Computed values

triclinic C₁₄H₆Dy₂K₂O₁₈ in P1̄ by r2SCAN+rVV10 => electron mass (along a) 1.5 m_e
orthorhombic ScLa₃O₆ in Cmc2₁ by DFT-r2SCAN => electron density of states mass 1.3 m_e, effective density of conduction states at 300 K 3.5e+19 per cm³, distance to the next conduction band 0.26 eV, hole mass 4.2 m_e, hole density of states mass 6.5 m_e, effective density of valence states at 300 K 4.2e+20 per cm³
monoclinic C₁₃H₈CuN₇S in P2₁/m by r2SCAN+rVV10 => quadrupole coupling size (S) 36.1 MHz, highest NQR line (S) 18.2 MHz
triclinic C₁₇H₁₅NO₅ in P1̄ by r2SCAN+rVV10 => nearest neighbours (C–H) 1.08 Å, nearest neighbours (C–O) 1.21 Å, nearest neighbours (O–N) 1.23 Å, nearest neighbours (C–C) 1.37 Å
Cs2RbNp2O7 in P-1 by r2SCAN+U => calculated band gap 1.73 eV
monoclinic Bi₉Sb in Cm by r2SCAN+rVV10 => mean Bader basin volume (Bi) 35.2 Å³, mean Bader basin volume (Sb) 34.7 Å³
tetragonal Cu₂SmSi₂ in I4/mmm by DFT-r2SCAN => elastic constant (C11) 226 GPa, elastic constant (C12) 54.6 GPa, elastic constant (C13) 83.4 GPa, elastic constant (C33) 211 GPa, elastic constant (C44) 96.2 GPa, elastic constant (C66) 70.3 GPa
monoclinic PaYK₂S₄ in P2/m by r2SCAN+rVV10 => electrons per atom (filled shells, S 3p) 4.8, band centre from the Fermi level (filled shells, S 3p) -4.14 eV
orthorhombic Ag₅Pd in Immm by DFT-r2SCAN => states at the Fermi level per eV per atom of its element (Pd 4d) 0.24, states at the Fermi level per eV per atom of its element (Ag 4d) 0.038
monoclinic Ga₃Pd₂Sr₄ in C2/m by DFT-r2SCAN => interband ε2 (0.5 eV) 76, interband ε2 (0.75 eV) 47, interband ε2 (1 eV) 31, interband ε2 (1.25 eV) 22, interband ε2 (1.5 eV) 20, interband ε2 (2 eV) 11
thiogallate-type Al₂CdS₄ by DFT-r2SCAN => elastic constant (C16) 2.2 GPa
monoclinic C₁₄H₁₂BClN₂O₂ in C2/m by r2SCAN+rVV10 => field gradient Vzz (Cl) 34.0 ×10²¹ V/m², field gradient's asymmetry (Cl) 0.11, quadrupole coupling size (Cl) 67.1 MHz, highest NQR line (Cl) 33.6 MHz
Rb2Cr2US6 in C2/m by r2SCAN+rVV10 => electron density of states mass 1.3 m_e, effective density of conduction states at 300 K 3.9e+19 per cm³, distance to the next conduction band of its spin 0.45 eV, distance to the conduction bottom of the other spin 0.87 eV, hole mass 5.4 m_e, hole density of states mass 7.8 m_e
hexagonal GaNa₃K₆P₄ in P6₃/mmc by r2SCAN+rVV10 => mean Bader charge (K) 0.72 e, mean Bader charge (Na) 0.78 e, mean Bader charge (Ga) 0.51 e, mean Bader charge (P) -1.80 e
FeRh6Al in C2/m by DFT-r2SCAN => elastic constant (C11) 401 GPa, elastic constant (C12) 188 GPa, elastic constant (C13) 139 GPa, elastic constant (C22) 332 GPa, elastic constant (C23) 204 GPa, elastic constant (C33) 382 GPa
tetragonal La₅SbSe₄ in I4/mmm by r2SCAN+rVV10 => mean Bader basin volume (La) 23.8 Å³, mean Bader basin volume (Sb) 40.2 Å³, mean Bader basin volume (Se) 33.9 Å³
tetragonal TcTl₂ClF₅ in I4mm by DFT-r2SCAN => distance to the next valence band of its spin 0.00 eV
cubic TiUK₂O₆ in Fm3̄m by DFT-HSE06 => calculated least direct gap 3.62 eV, calculated band gap with spin-orbit coupling 3.24 eV, calculated least direct gap with spin-orbit coupling 3.38 eV
RbLuMnS3 in Cmcm by r2SCAN+rVV10 shifted to the HSE06 gap => onset of direct absorption at 1 per μm 3.41 eV, calculated onset above band gap 0.18 eV, onset of direct absorption at 10 per μm 3.54 eV, direct absorption at 589 nm 0.00 per μm, efficiency of an ideal solar cell 0.5 μm thick by direct absorption 1.7 %
cubic AlLiNa₂H₆ in Fm3̄m by r2SCAN shifted to the HSE06 gap => refractive index at long wavelengths 1.80, electronic permittivity 3.23, refractive index at 589 nm 1.84, Abbe number 26, onset of direct absorption at 1 per μm 4.81 eV, calculated onset above band gap 1.01 eV
triclinic C₁₂H₁₆GaNO₅W in P1̄ by r2SCAN+rVV10 => electrons per atom (filled shells, O 2p) 4.4, band centre from the valence band top (filled shells, O 2p) -6.15 eV
tetragonal FeCo₂S₄ in P4₁22 by DFT-r2SCAN => site moments (Fe) 3.58 μB
orthorhombic InSc₇S₅ in Cmcm by DFT-r2SCAN => resistivity times mean free path along worst axis 36.4 ×10⁻¹⁶ Ω m²
Rb2NaNpO4 in P2/m by DFT-r2SCAN => magnetisation 0.17 T